Computed values

We ran r²SCAN+rVV10 on CH4-adsorbed fluorinated α-Al2O3(1-102) slab with 8.2 terminal and 8.2 bridging F per nm² (associative (non-dissociative) adsorption at 0.82 nm⁻²) (remark: the surface is metastable, as it has a lower form) and found that its shortest adsorbate-surface H(ads)···F(surf) contact (non-bonded) is 2.53 Å and its largest adsorption-induced change in C-H bond length is 0.001 Å.
We ran a mean-field microkinetic model on r²SCAN+rVV10//rev-vdW-DF2 (worse than guessing on published processes) on thermal ALD of rhodium on Rh(211) from (acetylacetonato)(1,5-cyclooctadiene)rhodium and N2H4 (doses: 10 Pa for 2 s then 100 Pa for 10 s, with 5 s purges, acac: acetylacetonate, cod: 1,5-cyclooctadiene) (remark: this model missed its lab check; every site acts as a step edge in the model; the precursor already loosens a ligand as it lands; the model has no sink for the precursor's carbon, so any that stays limits growth; the slab's lower magnetic state isn't used; self-limited growth) and found that its net Rh loading per cycle at T = 400 °C is 1.1 atoms/nm².
We ran DD-RSH-CAM on strontium at the zinc position in tetragonal ordered Mg0.5Zn0.5Se (#115) (ordered phase of the alloy) and found that its highest stable defect charge state is 2 e and its minimum stable charge q_min is 0.00 e.
When the reaction W-O + H2 → W-H + H-O of one molecule with one W-O bond in amorphous WO3 network (at a typical W–O–W linkage of 112°, breaking bond 1.83 Å, target W bonded to 6 O, leaving O to 2 W) is calculated with PBE0-D3(BJ) on r²SCAN+rVV10 geometries (remark: the same calculation in r2SCAN+rVV10 missed its lab check on reaction energies; a learned potential made the glass; its cells are open ones, with large voids; the search is unsure in glasses with a metal; reducing the cations instead may be far more favourable; the attacked bond doesn't fully break), the energy of the product minus that of the free molecule plus the empty glass is 0.67 eV.
When a bilayer of HfSSe (S-Hf-Se from the bottom) in AbC AbC stacking (bottom-up stacking notation, uppercase anions) is calculated with optB86b-vdW (remark: not checked against measurements), the electrostatic potential step Δφ across the slab (vacuum above minus below) is -2.7 mV, the interlayer shear frequency ωS in the rigid-layer model is 15.8 1/cm and the interlayer breathing mode frequency in the rigid-layer approximation is 29.8 1/cm.
We ran DD-r²SCAN on the phosphorus-carbon pair (P_{In}–C_{P}) in zinc-blende indium phosphide (#216) (ground-state structure at each charge state q) and found that its lowest eigenvalue of the elastic dipole tensor in charge state 0 (positive for lattice expansion) is -19.3 eV, its middle principal value of the elastic dipole tensor Pij at q = 0 (positive = expands the crystal) is -17.3 eV and its maximum eigenvalue of the elastic dipole tensor Pij for q = 0 (positive = expansive) is -10.9 eV.
When polar orthorhombic (Pca21) HfO2 with Ba on 6.25% of the cation sites and Nb on 12.5% of the cation sites (stress-free, one quasi-random Hf26Nb4Ba2O64 cell, uniform polarization reversal with oxygen crossing the cation planes, through Pbcm) is calculated with HSE06 on r²SCAN+rVV10 geometries (remark: not checked against measurements), the polarization switching barrier is 110.3 meV per formula unit.
We ran r²SCAN on planar-constrained hexagonal h-AlN with 8.33% of the cations replaced by Ca and 8.33% by Hf (-1% biaxial strain relative to the wurtzite phase's (0001) plane, one Al40Ca4Hf4N48 SQS cell) (remark: not checked against measurements) and found that its energy referenced to the wurtzite film is 440.1 meV per formula unit.